When orthorhombic bismuth oxysulfide in Pnnm is calculated with PBEsol, the average volume per atom is 17 Å³/atom. When cubic Hf4Ir4Co4ZnIn3 in P-43m is calculated with PET-OMat-S (machine-learned potential), the average volume per atom is 16 Å³/atom. When monoclinic InSbS3 in Cm is calculated with r²SCAN+D3(BJ)-ATM, the average volume per atom is 24 Å³/atom. We ran r²SCAN on orthorhombic Ba3CaMg in Cmcm and found that its average volume per atom is 52 Å³/atom. When hexagonal Mg3Y3RhAgAu in P-6 is calculated with PBEsol, the average volume per atom is 22 Å³/atom. When monoclinic YLuSb2O8 in C2 is calculated with r²SCAN, the average volume per atom is 12 Å³/atom. We ran PBEsol on orthorhombic MgZn3S2Se2 in Pmm2 and found that its average volume per atom is 22 Å³/atom. We ran r²SCAN+rVV10 on tetragonal La4Ni6Pt2SiGe7 in I-42m and found that its average volume per atom is 17 Å³/atom.